Simulation summary

HfBi$_2$H in R3m
functional: r2SCAN, intrinsic part, bands filled at 300 K
spin Hall conductivity in r2SCAN with the spin along its own flow: 33 ħ/e S/cm
spin Hall conductivity in r2SCAN: -63 ħ/e S/cm

Nb$_3$SbTe$_3$ in P6$_3$/m
functional: r2SCAN, intrinsic part, bands filled at 300 K
spin Hall conductivity in r2SCAN with the spin along its own flow: 195 ħ/e S/cm
spin Hall conductivity in r2SCAN: -124 ħ/e S/cm

ullmannite-type PdSbS in P213
functional: r2SCAN, intrinsic part, bands filled at 300 K
spin Hall conductivity in r2SCAN with the spin along its own flow: 40 ħ/e S/cm
spin Hall conductivity in r2SCAN: 33 ħ/e S/cm

NbSe5 in Cmcm
functional: r2SCAN, intrinsic part, bands filled at 300 K
spin Hall conductivity in r2SCAN with the spin along its own flow: 20 ħ/e S/cm
spin Hall conductivity in r2SCAN: 0 ħ/e S/cm

orthorhombic PtSi in Pnma
functional: r2SCAN, intrinsic part, bands filled at 300 K
spin Hall conductivity in r2SCAN with the spin along its own flow: 88 ħ/e S/cm
spin Hall conductivity in r2SCAN: 97 ħ/e S/cm

Ca$_3$Rh$_4$Sn$_4$ in I$\bar{4}$3m
functional: r2SCAN, intrinsic part, bands filled at 300 K
spin Hall conductivity in r2SCAN with the spin along its own flow: 0 ħ/e S/cm
spin Hall conductivity in r2SCAN: 332 ħ/e S/cm

Sb$_3$Te$_2$S$_2$ in C2/m
functional: r2SCAN, intrinsic part, bands filled at 300 K
spin Hall conductivity in r2SCAN with the spin along its own flow: 275 ħ/e S/cm
spin Hall conductivity in r2SCAN: -66 ħ/e S/cm

Ni5SbTe2 in I4/mmm
functional: r2SCAN, intrinsic part, bands filled at 300 K
spin Hall conductivity in r2SCAN with the spin along its own flow: 56 ħ/e S/cm
spin Hall conductivity in r2SCAN: -103 ħ/e S/cm

ZrNbC2 in R-3m
functional: r2SCAN, intrinsic part, bands filled at 300 K
spin Hall conductivity in r2SCAN with the spin along its own flow: 30 ħ/e S/cm
spin Hall conductivity in r2SCAN: -165 ħ/e S/cm

Bi$_{12}$O$_{16}$(AsO$_4$) in I23
functional: r2SCAN, intrinsic part, bands filled at 300 K
spin Hall conductivity in r2SCAN with the spin along its own flow: 6 ħ/e S/cm
spin Hall conductivity in r2SCAN: 69 ħ/e S/cm

tetragonal dichromium boride
functional: r2SCAN, intrinsic part, bands filled at 300 K
spin Hall conductivity in r2SCAN with the spin along its own flow: 74 ħ/e S/cm
spin Hall conductivity in r2SCAN: -224 ħ/e S/cm

MoPt$_4$ in I4/m
functional: r2SCAN, intrinsic part, bands filled at 300 K
spin Hall conductivity in r2SCAN with the spin along its own flow: 76 ħ/e S/cm
spin Hall conductivity in r2SCAN: 617 ħ/e S/cm

1T-titanium(IV) sulfide
functional: r2SCAN, intrinsic part, bands filled at 300 K
spin Hall conductivity in r2SCAN with the spin along its own flow: 6 ħ/e S/cm
spin Hall conductivity in r2SCAN: 5 ħ/e S/cm

Ni$_4$Sb$_3$Se$_5$ in R3
functional: r2SCAN, intrinsic part, bands filled at 300 K
spin Hall conductivity in r2SCAN with the spin along its own flow: 254 ħ/e S/cm
spin Hall conductivity in r2SCAN: 188 ħ/e S/cm

Ta$_6$C$_3$N in R3
functional: r2SCAN, intrinsic part, bands filled at 300 K
spin Hall conductivity in r2SCAN with the spin along its own flow: 349 ħ/e S/cm
spin Hall conductivity in r2SCAN: -669 ħ/e S/cm

Zr$_5$N$_2$ in C2/c
functional: r2SCAN, intrinsic part, bands filled at 300 K
spin Hall conductivity in r2SCAN with the spin along its own flow: 55 ħ/e S/cm
spin Hall conductivity in r2SCAN: -69 ħ/e S/cm

Ag$_3$Au$_2$Sn in Fddd
functional: r2SCAN, intrinsic part, bands filled at 300 K
spin Hall conductivity in r2SCAN with the spin along its own flow: 109 ħ/e S/cm
spin Hall conductivity in r2SCAN: 220 ħ/e S/cm

Ir$_2$B in P6$_3$/mmc
functional: r2SCAN, intrinsic part, bands filled at 300 K
spin Hall conductivity in r2SCAN with the spin along its own flow: 243 ħ/e S/cm
spin Hall conductivity in r2SCAN: 16 ħ/e S/cm

LaPdHg in P$\bar{6}$2m
functional: r2SCAN, intrinsic part, bands filled at 300 K
spin Hall conductivity in r2SCAN with the spin along its own flow: 244 ħ/e S/cm
spin Hall conductivity in r2SCAN: 200 ħ/e S/cm

moncheite (platinum ditelluride)
functional: r2SCAN, intrinsic part, bands filled at 300 K
spin Hall conductivity in r2SCAN with the spin along its own flow: 43 ħ/e S/cm
spin Hall conductivity in r2SCAN: 0 ħ/e S/cm

Mo$_9$Se$_{11}$ in P6$_3$/m
functional: r2SCAN, intrinsic part, bands filled at 300 K
spin Hall conductivity in r2SCAN with the spin along its own flow: 103 ħ/e S/cm
spin Hall conductivity in r2SCAN: 14 ħ/e S/cm

In$_2$BiAs in I$\bar{4}$2d
functional: r2SCAN, intrinsic part, bands filled at 300 K
spin Hall conductivity in r2SCAN with the spin along its own flow: 40 ħ/e S/cm
spin Hall conductivity in r2SCAN: 32 ħ/e S/cm

MgAg5 in P-62m
functional: r2SCAN, intrinsic part, bands filled at 300 K
spin Hall conductivity in r2SCAN with the spin along its own flow: 25 ħ/e S/cm
spin Hall conductivity in r2SCAN: 100 ħ/e S/cm

Re$_2$C in P6$_3$/mmc
functional: r2SCAN, intrinsic part, bands filled at 300 K
spin Hall conductivity in r2SCAN with the spin along its own flow: 34 ħ/e S/cm
spin Hall conductivity in r2SCAN: -165 ħ/e S/cm